Calculated properties

compound  symmetry  case  measured  theory  remark  result
CrAu3  Pm-3m  -  -  DFT (PBEsol)  -  Poisson's ratio (Hill average) 0.422; longitudinal speed of sound in a polycrystal 3.445 km/s; transverse speed of sound in a polycrystal 1.263 km/s; elastic Debye temperature 167.7 K
Co2VSi2  I4/mmm  -  -  DFT (PBEsol)  -  elastic constant C33 371.0 GPa; elastic constant C44 61.88 GPa; Poisson's ratio (Hill average) 0.324; longitudinal speed of sound in a polycrystal 7.113 km/s; transverse speed of sound in a polycrystal 3.629 km/s; elastic Debye temperature 528.1 K
NiC2N2SeS  Cm  spins parallel  -  PBEsol+SOC  -  largest spin moment on one atom 1.248 μB; largest orbital moment on one atom, in size 0.098 μB
Sn3GePb10  R3m  -  -  DFT (r2SCAN)  -  computed band gap 0.0 eV
CsRbNaYCl6  F-43m  -2.4% biaxial strain in the (001) plane, other dimensions held  -  DFT (LDA)  -  energy relative to the unstrained cell 9.209 meV/atom; mean in-plane stress, positive in tension -2.417 GPa
KCdCrBr6  P312  +1% biaxial strain in the (0001) plane  -  DFT (LDA)  -  largest spin moment on one atom 2.743 μB
Mg2HfPb  P4/mmm  +4.5% shear strain between [100] and [001]  -  MS0  -  density of states within about 0.2 eV of the Fermi level 0.452 states/eV per atom; mean Fermi velocity 6.071 10⁵ m/s; energy relative to the unstrained cell 6.714 meV/atom; shear stress 2.186 GPa
CoPd2Zn  P4mm  -  -  PBEsol+DMFT  -  largest lasting moment of a d shell in the paramagnet 1.521 μB; largest instantaneous moment of a d shell 1.795 μB; mass enhancement of the quasiparticles 6.567
Ti3Mo2Al  P4/mmm  -  -  v2-sregTM  -  density of states within about 0.2 eV of the Fermi level 1.012 states/eV per atom
Mn6Fe3Co2Ni  Cm  Cm order with 67% unlike pairs  -  MACE-MPA-0 (machine-learned potential)  -  volume 11 Å³/atom
Ca6Ga2O  Fm-3m  -  -  r2SCAN+D3(BJ)-ATM  -  density of states within about 0.2 eV of the Fermi level 1.019 states/eV per atom
ZnAl2SnO6  R3  R3 order with 100% unlike pairs  -  DFT (LDA)  -  computed band gap 2.7 eV
monoclinic WO3  P21/c  +1% biaxial strain in the (010) plane  unstrained WO3 (P21/c): electron mass = 0.9 m_e (298 K, approximate value)  hybrid DFT (HSE06)  -  electron effective mass 0.39 m_e
InB6N4As3  Imm2  -2.4% biaxial strain in the (010) plane, other dimensions held  -  DFT (PBEsol)  -  density of states within about 0.4 eV of the Fermi level 0.083 states/eV per atom; energy relative to the unstrained cell 19.80 meV/atom; mean in-plane stress, positive in tension -13.45 GPa
CaRuPb2O6  R3  R3 order with 43% unlike pairs  -  hybrid DFT (HSE06)  -  largest spin moment on one atom 1.661 μB
NaCuC2  P4/mmm  -  -  SevenNet-0 (machine-learned potential)  -  shear modulus (Hill average) 22.14 GPa; Young's modulus (Hill average) 57.56 GPa; elastic constant C11 41.87 GPa; elastic constant C12 18.13 GPa; elastic constant C13 4.94 GPa; elastic constant C33 464.8 GPa
Mg3Pt2In2  R-3m  -  -  hybrid DFT (HSE06)  -  formation energy -0.7 eV/atom
Co3Al2  P4/mmm  -  -  PBEsol+SOC  -  magnetic moment 0.4 μB/atom
cubic KMnCl3  -  -3% biaxial strain in the (111) plane  -  HISS  doubtful  hole mass (harmonic mean over directions) 0.954 m_e
Sc2Cu2Ga  P4/mbm  -1.2% uniaxial strain along [110]  -  DFT (r2SCAN)  -  lattice constant a 6.868 Å; lattice constant c 3.556 Å; density 5.678 g/cm³; mean distance to the nearest neighbour 2.574 Å; shortest distance from Ga to its first shell of neighbours 2.700 Å; longest distance from Ga to its first shell of neighbours 2.723 Å
NaYIn2I6  R3  -  -  r2SCAN-L  -  computed smallest direct gap 2.951 eV
Gd3AlO  P-4m2  at 1.5 GPa  -  hybrid DFT (HSE06)  -  density of states within about 0.4 eV of the Fermi level 0.427 states/eV per atom; largest spin moment on one atom 7.106 μB
Ti4MoWSe2Te10  Cm  -3% uniaxial strain along [010]  -  rVV10  -  computed band gap 0.0 eV
Zr2N2O  C2/m  -  -  MACE-MPA-0 (machine-learned potential)  -  volume 13 Å³/atom
Zr3TiS8  P-43m  -  -  MACE-MPA-0 (machine-learned potential)  -  formation energy -1.2 eV/atom
BaAl2PbO6  R-3  -  -  hybrid DFT (HSE06)  -  electron effective mass 0.48 m_e
Pb3Si3C8  R3m  -  -  hybrid DFT (HSE06)  -  computed band gap 0.0 eV
Hg3Bi2S2Cl8  C2/m  -  -  r2SCAN+D3(BJ)  -  hole mass (harmonic mean over directions) 1.606 m_e
4H-GeC  -  -4.5% uniaxial strain along [0001]  -  r2SCAN+D3(BJ)-ATM  -  hole mass (harmonic mean over directions) 0.387 m_e; energy relative to the unstrained cell 38.04 meV/atom; uniaxial stress, positive in tension -23.17 GPa
MnRh4CuGa2  P4/mmm  -  -  PET-OMat-S (machine-learned potential)  -  shear modulus (Hill average) 75.75 GPa; Young's modulus (Hill average) 200.3 GPa; elastic constant C11 312.3 GPa; elastic constant C12 92.93 GPa; elastic constant C13 157.8 GPa; elastic constant C33 247.7 GPa
MgZnIn  C2/m  -  -  DFT (LDA)  doubtful: it includes the strain energy of another functional's geometry  formation energy -0.1 eV/atom
T′-La2CuO4  -  +3.6% shear strain between [100] and [001]  -  DFT (PBEsol)  -  computed band gap 0.0 eV